PBEsol ΔSCF on r²SCAN geometries predicts that the Li–C complex (Liᵢ–C_As) in gallium(III) arsenide (GaAs) (charge 0, atom: Li with 1 C at 2.21 Å, 3 As at 2.49 Å and 6 Ga at 2.62 to 2.95 Å, part of the defect) (remark: such values missed their lab check, which had only other elements; one k-point can split like atoms by about 0.3 eV; less sure, as charge may have moved towards the hole) has a core-level Li 1s binding-energy shift (relative to Li on Ga's site at charge -2) of 2.33 eV.
r²SCAN ΔSCF gives In on Zn's site next to Li on Zn's site in wurtzite ZnO (P63mc) (charge 0, atom: Li with 4 O at 1.94 to 2.00 Å, part of the defect) (remark: such values missed their lab check, which had only other elements) a core-level Li 1s binding-energy shift (relative to Li on Zn's site at charge -1) of 0.48 eV, an initial-state part of the Li 1s shift (relative to Li on Zn's site at charge -1) of 0.50 eV and a final-state (screening) part of the Li 1s shift (relative to Li on Zn's site at charge -1) of -0.02 eV.
PBEsol ΔSCF on r²SCAN geometries gives the Li–Ti complex (Liᵢ–Ti_Hf) in monoclinic hafnia (charge +1, atom: Li with 5 O at 1.84 to 2.13 Å, 1 Ti at 2.37 Å and 2 Hf at 2.65 to 2.84 Å, part of the defect) (remark: such values missed their lab check, which had only other elements) a core-level Li 1s binding-energy shift (relative to Li on Hf's site at charge -3) of 0.84 eV.
r²SCAN ΔSCF gives Ge on Al's site next to Li on Al's site in wurtzite AlN (P63mc) (charge -1, atom: Li with 4 N at 2.01 to 2.06 Å, part of the defect) (remark: such values missed their lab check, which had only other elements) a core-level Li 1s binding-energy shift (relative to Li on Al's site at charge -2) of 0.55 eV, an initial-state part of the Li 1s shift (relative to Li on Al's site at charge -2) of 0.55 eV and a final-state (screening) part of the Li 1s shift (relative to Li on Al's site at charge -2) of 0.00 eV.